Computed values

In4Se3S [Imm2], neutral S-on-Se antisite (site 1 of 3), 32-atom cell, from the pure elements | r²SCAN+D3(BJ) | ΔEf: -0.19 eV
Mo2 Nb1 W3 [P4/mmm], (1 0 1) facet, 12.0 Å thick | WC (remark: doubtful: it includes the strain energy of another functional's geometry) | surface formation energy: 3.80 J/m2
ordered In0.6Al0.4N [I-4m2], point defect v_Al^0, 50-atom simulation cell, with respect to the elemental phases | PET-OMat-S (machine-learned potential) | ΔEf: 8.50 eV
Pd1 Rh3 Y4 [P4/mmm] | HISS | density of states N(E) averaged over approximately EF ± 0.4 eV: 0.430 states/eV per atom
MgHgI2 [R-3m], (11-20) surface, 10.2 Å film | DFT (r2SCAN) | surface formation energy: 0.11 J/m2
Cs1 Hg1 Li1 Se2 [I-4m2] | N12 | Debye characteristic temperature from elastic data: 159.3 K
Br1 Cl3 Cs2 I2 Ta1 [Fmm2] | DFT (r2SCAN) | Hill-averaged shear modulus GH: 5.93 GPa | isotropic Young's modulus in the Voigt–Reuss–Hill (VRH) scheme: 15.01 GPa | energy of mixing ΔE_mix (reference states: Cs2TaCl4I2 and Cs2TaBr4I2, both in space group I4/mmm): 0.572 meV/atom | νH: 0.265 | polycrystalline longitudinal sound velocity: 2.043 km s⁻¹ | shear sound speed (polycrystalline): 1.155 km s⁻¹
Cu1 Lu1 O2 [P63/mmc], point defect Ti_Lu, 1 in every 8 substituted | r²SCAN+D3(BJ)-ATM | cell spin magnetic moment: 1 Bohr magnetons
Rb2GeCl4Br2 [I4/mmm], Te substituting for Cl, 1 in 16 | r²SCAN+rVV10 | cell spin magnetic moment: 1 Bohr magnetons | largest on-site spin moment: 0.449 Bohr magnetons
ordered In0.25Ga0.375Al0.375N [Cm], point defect v_N^0 (site 4 of 8), 32-atom simulation cell, with respect to the elemental phases | PET-OMat-S (machine-learned potential) | ΔEf: 4.52 eV
Fe4Si5Ge3 [C2] | SCAN | average volume per atom: 15.0 A^3/atom
Co1 Mo1 Ni2 Si5 [Imm2], (0 1 0) facet, 7.6 Å thick | r²SCAN+rVV10 | density of states N(E) averaged over approximately EF ± 0.2 eV: 0.426 states/eV per atom
Ir5RhPt2Al8 [Fmmm] | MS-PBEl (remark: doubtful: it includes the strain energy of another functional's geometry) | formation energy per atom: -1.01 eV per atom
ordered MgZn0.25Cd0.75LaIn [P-43m] | r²SCAN+D3(BJ)+SOC | formation energy per atom: -0.45 eV per atom
Al1 Mg2 Na1 S1 Se3 [Cm] | hybrid DFT (HSE06) | computed band gap: 3.71 eV
Cd1 Mg1 O7 Zn5 [R3m], point defect Cd_Zn^0 (site 1 of 5), calculated in a cell of 42 atoms | DFT (r2SCAN) | average outward movement of the atoms coordinating the defect site: 0.182 Å | largest displacement of a host atom: 0.183 Å